Computed values

When Ir2PdGa3 (P4/mmm) is calculated with GGA-PBEsol (remark: without LO-TO splitting), the top optical phonon is 245 cm⁻¹. We ran PET-OMat-S+D3(BJ) (machine-learned potential) on MgCdZnS3 (Imm2) and found that its energy of formation is -1.01 eV per atom. When monoclinic Sn$_{2}$Hf$_{2}$Ge$_{4}$SO$_{15}$ (Cm) (small pair separation) is calculated with PET-OMat-S (machine-learned potential) (remark: doubtful: the cells may differ in a second way, such as a distortion that only some of them made, so their differences needn't come from the stated change), the interaction energy of the pair (negative for attraction) is -0.788 eV. When V substituting for Zn in stannite Cu2ZnSiTe4 (I-42m) (1 in 5) is calculated with PBEsol+DMFT, the largest lasting moment of a d shell in the paramagnet is 3.451 μB and the largest instantaneous moment of a d shell is 3.599 μB. We ran GGA-PBEsol on orthorhombic Ga$_{3}$ZnPt$_{4}$Y$_{2}$ (C222) and found that its lattice constant a is 5.701 Å, its lattice constant b is 5.702 Å and its lattice constant c is 11.05 Å. We ran GGA-PBEsol on a (11-20)-oriented surface of rhombohedral TiTa$_{3}$C$_{4}$ (R-3m) (6.2 Å thick film) and found that its density of states within about 0.2 eV of the Fermi level is 0.439 states/eV per atom. We ran LDA on a (110)-oriented surface of tetragonal AgRuZrSc (P4mm) (6.7 Å thick film) and found that its density of states within about 0.2 eV of the Fermi level is 0.753 states/eV per atom. We ran r²SCAN on a (11-20)-oriented surface of trigonal HgCdBeS$_{3}$ (P3m1) (3.9 Å thick film) and found that its electron affinity is 3.74 eV. We ran PBEsol+DMFT on indium vanadate-V and found that its largest lasting moment of a d shell in the paramagnet is 0.058 μB and its largest instantaneous moment of a d shell is 1.453 μB. We ran rev-vdW-DF2 on substitutional antimony on the titanium site in tetragonal TiHf$_{2}$O$_{6}$ (P4$_{2}$/mnm) (substitution level 1/4) (remark: doubtful: it includes the strain energy of another functional's geometry) and found that its substitution energy is 6.14 eV. When a (100)-oriented surface of orthorhombic V$_{5}$Ti (Cmmm) (4.3 Å thick film) is calculated with TM, the calculated band gap is 0.00 eV. When trigonal InYSe$_{3}$ (P3m1) is calculated with HSE06+D3(BJ), the calculated band gap is 1.47 eV. When a (001)-oriented surface of rock salt sodium hydride (14.3 Å thick film) is calculated with HSE06@PBE, the calculated band gap is 4.10 eV. When monoclinic AlGaS$_{2}$Se (Cm) is calculated with HSE, the calculated widest gap near the Fermi level is 2.953 eV and the calculated gap between filled and empty levels is 2.953 eV. We ran r²SCAN on trigonal Al$_{3}$Cu$_{2}$Co (P3m1) and found that its volume is 13.0 Å³ per atom. We ran MACE-MPA-0 (machine-learned potential) on a (001)-oriented surface of cubic PdAsS (P2$_{1}$3) (5.9 Å thick film) and found that its surface energy is 0.45 J/m². We ran TASK on a 2D sheet of monoclinic PtSnS$_{2}$Se$_{2}$ (Cm) (1 monolayer) (remark: doubtful) and found that its electron affinity is 4.29 eV. We ran rVV10 on P substituting for Te (site 4 of 4) in TiGeTe4 (Cmc21) (1 in 24) and found that its substitution energy is 0.43 eV. We ran r²SCAN on a neutral Fe vacancy in FeVO4 (Imma) (24-atom cell, from the pure elements) (remark: doubtful) and found that its defect formation energy is 6.60 eV. We ran LDA on neutral molybdenum on the selenium site (site 1 of 2) in hexagonal Mo$_{2}$SSe$_{2}$Te (P-6m2) (36-atom cell, μ$_{i}$ = μ$_{i}$(pure element)) (remark: doubtful: it includes the strain energy of another functional's geometry) and found that its defect formation energy is 4.77 eV. When a neutral silver vacancy in tetragonal Cu$_{6}$AgIr (P4/mmm) (32-atom cell, μ$_{i}$ = μ$_{i}$(pure element)) is calculated with r²SCAN, the defect formation energy is 1.39 eV. When the (11-20) surface of SrCrF6 (R-3m) (3.6 Å film) is calculated with HSE (remark: doubtful: this k-mesh is coarse for a metal), the ionization potential is 9.69 eV. When a neutral chromium vacancy (site 1 of 3) in trigonal AlCr$_{7}$VTa$_{3}$ (P3m1) (simulation box of 36 atoms) is calculated with GAM, the density of states within about 0.4 eV of the Fermi level is 0.874 states/eV per atom. When a (11-20)-oriented surface of hexagonal perovskite cesium vanadium trichloride (10.8 Å thick film) is calculated with HSEsol (remark: not the ground state), the net moment is 0.60 μB per atom. We ran r2SCAN+SOC on substitutional platinum on the rhodium site (site 2 of 4) in rhombohedral InRh$_{8}$Ca$_{3}$ (R3m) (substitution level 1/32) and found that its density of states within about 0.4 eV of the Fermi level is 0.920 states/eV per atom. When tetragonal Mo$_{4}$Nb$_{5}$ (I4/mmm) is calculated with GGA-PBEsol, the elastic constant C33 is 401.2 GPa, the elastic constant C44 is 71.59 GPa, the Poisson's ratio (Hill average) is 0.326, the longitudinal speed of sound in a polycrystal is 5.992 km/s, the transverse speed of sound in a polycrystal is 3.045 km/s and the elastic Debye temperature is 399.6 K. We ran TM on a neutral neptunium interstitial in tetragonal neptunium diarsenide (NpAs$_{2}$) (P4/nmm) (simulation box of 24 atoms) and found that its density of states within about 0.4 eV of the Fermi level is 1.245 states/eV per atom, its spin polarisation near the Fermi level is 51.51 % and its largest spin moment on one atom is 3.209 μB. We ran GGA-PBEsol on monoclinic In$_{2}$Ag$_{6}$Ni$_{3}$ (C2/m) and found that its lattice constant a is 8.704 Å, its lattice constant b is 4.006 Å, its lattice constant c is 10.20 Å, its density is 10.25 g/cm³, its mean distance to the nearest neighbour is 2.730 Å and its β of the conventional cell is 106.5 °. We ran PET-OMAD-S (machine-learned potential) on rhombohedral Ga$_{6}$NP$_{4}$As (R3) and found that its bulk modulus is 85 GPa. When substitutional bismuth on the titanium site in trigonal magnesium hexafluorotitanate (MgTiF$_{6}$) (P-31c) (substitution level 1/6) is calculated with LAK, the net spin moment of the cell is 1 μB and the largest spin moment on one atom is 0.193 μB. We ran r²SCAN on a 2D sheet of orthorhombic CrSeI (Pmmn) (thickness of 2 layers) and found that its net moment is 1.00 μB per atom. We ran GGA-PBEsol on triclinic GaMnCuSeS$_{2}$ (P1) (remark: not the ground state) and found that its largest spin moment on one atom is 4.140 μB and its energy of mixing from CuMnGaS3 and CuMnGaSe3 in the Cm structure is -0.136 meV/atom.